r²SCAN+rVV10 gives erniggliite (Tl₂SnAs₂S₆) a highest phonon frequency of 406 cm-1, a highest longitudinal phonon frequency at gamma of 406 cm-1, a mean phonon frequency of 172 cm-1, a Debye temperature of the mean phonon frequency of 329 K, a widest phonon gap of 61 cm-1 and a zero point energy of 31.9 meV/atom.

r²SCAN+U predicts that Ca₂ZrMoO₆ in P2₁/c, no. 14 has a mean on site force constant (Ca) of 115 N/m, a mean on site force constant (Zr) of 362 N/m, a mean on site force constant (Mo) of 435 N/m and a mean on site force constant (O) of 182 N/m.

r²SCAN with spin–orbit coupling gives electrons in BaAuTeF in P4/nmm, no. 129 (remark: The undoped crystal's own electrons and holes change the coefficient by 10 μV/K or more up to 10¹⁸ per cm³ at 900 K, and the second set's often at heavier doping and lower temperature too. Those values hang on the gap, and on giving electrons and holes the same relaxation time. r2SCAN usually makes a gap too narrow. HSE06 gives these bands a gap of 1.33 eV) a Seebeck coefficient at 300 K (doping 1e+18 per cm³) of -438 μV/K, a Seebeck coefficient at 300 K (doping 1e+19 per cm³) of -245 μV/K and a Seebeck coefficient at 300 K (doping 1e+20 per cm³) of -87 μV/K.

DFT (r2SCAN) predicts that ZnAl in R-3m has a plasma energy of 10.4 eV, a root mean square Fermi speed of 1.47 ×10⁶ m/s, a states of both spins at Fermi level of 0.29 per eV per atom, an electron phonon coupling lambda of 0.43, a transport electron phonon coupling of 0.41 and a phonon energy below which half of the transport coupling lies of 17 meV.